Computed values

compound & space group & system & theory & ionization potential [eV] \\
\hline
CuGe2As3(100) surface & #44 & 4.0-Å-thick slab & r2SCAN & 4.85 \\
AlGaNAs(100) surface & #31 & 8.7-Å-thick slab & PBEsol & 5.14 \\